Calculated properties

We ran HSE06 + Boltzmann transport with a constant relaxation time on monoclinic Sc3RhC4 in #12 (relaxed using the r2SCAN functional, c the shortest axis and b the longest) (remark: the same calculation in r2SCAN missed its lab check on Hall coefficients for a constant mean free path; so anisotropic that a polycrystal's value can lie far from the mean) and found that its orientationally averaged weak-field ordinary Hall coefficient at 295 K is 14.7 ×10⁻¹⁰ m³/C. When cubic Li2AgAl in #216 (r2SCAN-relaxed structure) is calculated with PBEsol + Boltzmann transport with a constant relaxation time (remark: the same calculation in r2SCAN missed its lab check on Hall coefficients for a constant mean free path), the ordinary low-field Hall coefficient R_H at 295 K (negative for electrons) is 0.767 ×10⁻¹⁰ m³/C. When orthorhombic Ca3Ga5 in #63 (r2SCAN-relaxed structure, a < b < c) is calculated with r²SCAN with spin–orbit coupling + Boltzmann transport with a constant mean free path (remark: the same calculation in r2SCAN missed its lab check; so anisotropic that a polycrystal's value can lie far from the mean), the ordinary Hall coefficient for B ∥ a and ω_cτ ≪ 1 at 295 K (R_H < 0 for electrons) is -0.948 ×10⁻¹⁰ m³/C, the ordinary R_H (B ∥ b, B → 0, 295 K) is 8.43 ×10⁻¹⁰ m³/C, the ordinary weak-field Hall coefficient at 295 K with the field along the c axis (negative for electron-like carriers) is 7.12 ×10⁻¹⁰ m³/C and the orientationally averaged weak-field ordinary Hall coefficient at 295 K is 4.87 ×10⁻¹⁰ m³/C. When hexagonal La3TiSb5 in #193 (r2SCAN-relaxed structure) is calculated with r²SCAN with spin–orbit coupling + Boltzmann transport with a constant relaxation time (remark: the same calculation in r2SCAN missed its lab check on Hall coefficients for a constant mean free path; without dispersion, so weakly bound layers or chains may lie too far apart; the mean Hall coefficient's sign depends on the scattering that is assumed; so anisotropic that a polycrystal's value can lie far from the mean), the ordinary Hall coefficient for B ∥ a and ω_cτ ≪ 1 at 295 K (R_H < 0 for electrons) is 7.86 ×10⁻¹⁰ m³/C, the ordinary weak-field Hall coefficient at 295 K with the field along the c axis (negative for electron-like carriers) is -14.9 ×10⁻¹⁰ m³/C and the orientationally averaged weak-field ordinary Hall coefficient at 295 K is 0.274 ×10⁻¹⁰ m³/C. We ran HSE06 + Boltzmann transport with a constant mean free path on orthorhombic YCoGe2 in #63 (relaxed using the r2SCAN functional, c the shortest axis and b the longest) (remark: the same calculation in r2SCAN missed its lab check; so anisotropic that a polycrystal's value can lie far from the mean) and found that its ordinary Hall coefficient for B ∥ a and ω_cτ ≪ 1 at 295 K (R_H < 0 for electrons) is 1.93 ×10⁻¹⁰ m³/C, its ordinary R_H (B ∥ b, B → 0, 295 K) is 0.621 ×10⁻¹⁰ m³/C, its ordinary weak-field Hall coefficient at 295 K with the field along the c axis (negative for electron-like carriers) is 0.525 ×10⁻¹⁰ m³/C and its orientationally averaged weak-field ordinary Hall coefficient at 295 K is 1.03 ×10⁻¹⁰ m³/C. We ran r²SCAN with spin–orbit coupling + Boltzmann transport with a constant mean free path on monoclinic Ta2Se3 in #11 (r2SCAN-relaxed structure, b < a < c) (remark: the same calculation in r2SCAN missed its lab check; a component's sign depends on the scattering that is assumed; so anisotropic that a polycrystal's value can lie far from the mean) and found that its orientationally averaged weak-field ordinary Hall coefficient at 295 K is 9.37 ×10⁻¹⁰ m³/C. We ran r²SCAN with spin–orbit coupling + Boltzmann transport with a constant relaxation time on Heusler ScPt2In (r2SCAN-relaxed structure) (remark: the same calculation in r2SCAN missed its lab check on Hall coefficients for a constant mean free path; the lattice has imaginary phonons at 295 K in one or more functionals) and found that its ordinary low-field Hall coefficient R_H at 295 K (negative for electrons) is 0.338 ×10⁻¹⁰ m³/C. When orthorhombic SrAg in #62 (relaxed using the r2SCAN functional, b the shortest axis and a the longest) is calculated with r²SCAN + Boltzmann transport with a constant mean free path (remark: this method missed its lab check; the bands' parts of the mean Hall coefficient nearly cancel, so unequal scattering could change even its sign), the ordinary Hall coefficient for B ∥ a and ω_cτ ≪ 1 at 295 K (R_H < 0 for electrons) is 4.22 ×10⁻¹⁰ m³/C, the ordinary R_H (B ∥ b, B → 0, 295 K) is -1.97 ×10⁻¹⁰ m³/C, the ordinary weak-field Hall coefficient at 295 K with the field along the c axis (negative for electron-like carriers) is -0.016 ×10⁻¹⁰ m³/C and the orientationally averaged weak-field ordinary Hall coefficient at 295 K is 0.745 ×10⁻¹⁰ m³/C.